r²SCAN predicts that orthorhombic Hf-Co-Rh compound Hf3Co2Rh [Cmmm] has a 5d orbital population per Hf atom (occupied states) of 3.1, a band center ε_5d − E_F of occupied Hf states of -2.79 eV, a 3d orbital population per Co atom (occupied states) of 7.7, a band center ε_3d − E_F of occupied Co states of -2.60 eV, a 4d orbital population per Rh atom (occupied states) of 8.2 and a band center ε_4d − E_F of occupied Rh states of -3.52 eV.
r²SCAN gives Sr7Os4O19 [C2/m] a 5d orbital population per Os atom (occupied states) of 5.1, a band center ε_5d − E_F of occupied Os states of -5.65 eV, a 2p orbital population per O atom (occupied states) of 5.0 and a band center ε_2p − E_F of occupied O states of -3.94 eV.